NiCo4Ru4Fe (space group No. 83) by DFT (PBEsol) (remark: doubtful: the cell and its end members may not have kept one structure) -> formation energy referenced to the P4/m phases of Fe5Co4Ni and Ru5Co4Ni 89.13 meV atom⁻¹